DFT (PBEsol) run on rhombohedral Zr₄SiN₅ (space group R3̄m, #166) (remark: doubtful) finished: electronic density of states near the Fermi level (within about 0.2 eV) = 0.364 states/eV per atom
DFT (PBEsol) run on orthorhombic Pt₃Pd₃V₂ (space group Pmmm, #47) finished: electronic density of states near the Fermi level (within about 0.2 eV) = 0.849 states/eV per atom, max. atomic spin moment ms = 0.434 μB, spin polarization around the Fermi energy = 31.39 %
DFT (r2SCAN) run on tetragonal Pt₅Ni₂RuTi₂ (space group P4/mmm, #123), on the lattice of Ti2RuNi2Al5 finished: electronic density of states near the Fermi level (within about 0.2 eV) = 1.290 states/eV per atom
DFT (LDA) run on orthorhombic Al₄NiPt₂Ru (space group Cmmm, #65) finished: electronic density of states near the Fermi level (within about 0.2 eV) = 0.342 states/eV per atom
DFT (PBEsol) run on cubic Zn₇Ta (space group Fm3̄m, #225) finished: electronic density of states near the Fermi level (within about 0.2 eV) = 0.281 states/eV per atom
DFT (r2SCAN) run on rhombohedral In₃Se (space group R3̄m, #166) finished: electronic density of states near the Fermi level (within about 0.2 eV) = 0.361 states/eV per atom, mean Fermi speed = 8.929 10⁵ m/s, ΔE (vs. Imm2 phase) = -29.52 meV atom⁻¹
DFT (r2SCAN) run on trigonal W₂Si (space group P3̄1m, #162), +1% biaxial strain in the (0001) plane finished: electronic density of states near the Fermi level (within about 0.2 eV) = 0.399 states/eV per atom, total energy per atom referenced to zero strain = 2.203 meV atom⁻¹, average in-plane stress (tensile positive) = 1.934 GPa
HSE12s run on hexagonal ZnV₄C₂As (space group P6̄m2, #187), +1.5% uniaxial strain along [11-20] finished: electronic density of states near the Fermi level (within about 0.2 eV) = 0.407 states/eV per atom, total energy per atom referenced to zero strain = 2.719 meV atom⁻¹, σ_uniaxial (tensile > 0) = 4.788 GPa
vdW-DF-C09 run on Ni3ZnAl2 (space group P4/mmm) finished: electronic density of states near the Fermi level (within about 0.2 eV) = 0.461 states/eV per atom
DFT (PBEsol) run on tetragonal Ni₆TaGe (space group P4/mmm, #123) finished: electronic density of states near the Fermi level (within about 0.2 eV) = 0.533 states/eV per atom
DFT (r2SCAN) run on orthorhombic Tl₃Ti₂ (space group Fdd2, #43) finished: electronic density of states near the Fermi level (within about 0.2 eV) = 0.646 states/eV per atom
DFT (LDA) run on tetragonal GaCu₄Mg₃ (space group I4/mmm, #139) finished: electronic density of states near the Fermi level (within about 0.2 eV) = 0.206 states/eV per atom
DFT (r2SCAN) run on orthorhombic Co₃Rh₂ (space group Fmmm, #69), at 5 GPa finished: electronic density of states near the Fermi level (within about 0.2 eV) = 1.093 states/eV per atom, spin polarization around the Fermi energy = -49.37 %, max. atomic spin moment ms = 2.045 μB
DFT (LDA) run on rhombohedral Fe₆Si (space group R3̄m, #166), spins ferromagnetic finished: electronic density of states near the Fermi level (within about 0.2 eV) = 0.899 states/eV per atom, spin polarization around the Fermi energy = 7.12 %, max. atomic spin moment ms = 2.344 μB
r²SCAN+rVV10 run on tetragonal Pt₃ReY₂Si₄ (space group P4̄m2, #115) finished: electronic density of states near the Fermi level (within about 0.2 eV) = 0.331 states/eV per atom
DFT (r2SCAN) run on tetragonal FeTi₂ (space group I4/mmm, #139) finished: electronic density of states near the Fermi level (within about 0.2 eV) = 1.070 states/eV per atom, mean Fermi speed = 2.638 10⁵ m/s
r²SCAN+rVV10 run on monoclinic SnAu₂Ba₂ (space group C2/c, #15) finished: electronic density of states near the Fermi level (within about 0.2 eV) = 0.254 states/eV per atom
WC run on SnVMoS6 (space group P3m1), at 1 GPa finished: electronic density of states near the Fermi level (within about 0.2 eV) = 0.307 states/eV per atom, spin polarization around the Fermi energy = 42.73 %, max. atomic spin moment ms = 1.058 μB
AM05 run on Au3AgSn3 (space group Cm) finished: electronic density of states near the Fermi level (within about 0.2 eV) = 0.349 states/eV per atom
DFT (LDA) run on tetragonal MoTi₂Zr (space group P4/mmm, #123) finished: electronic density of states near the Fermi level (within about 0.2 eV) = 1.622 states/eV per atom, mean Fermi speed = 2.802 10⁵ m/s
DFT (PBEsol) run on Rb2CuNiCl6 (space group P-3m1), -1% biaxial strain in the (0001) plane (remark: doubtful: the average over energy may be far from the value at the Fermi level itself, and can even change the other way) finished: electronic density of states near the Fermi level (within about 0.2 eV) = 0.717 states/eV per atom
HSE12+SOC run on tetragonal Ta₂CuSb₃ (space group P4̄m2, #115) finished: electronic density of states near the Fermi level (within about 0.2 eV) = 0.377 states/eV per atom
DFT (PBEsol) run on trigonal disodium hexafluoroiridate (space group P3̄1m, #162) finished: electronic density of states near the Fermi level (within about 0.2 eV) = 0.838 states/eV per atom, spin polarization around the Fermi energy = -98.04 %, max. atomic spin moment ms = 0.553 μB
DFT (PBEsol) run on VRuPdSi3 (space group Pmm2) finished: electronic density of states near the Fermi level (within about 0.2 eV) = 0.477 states/eV per atom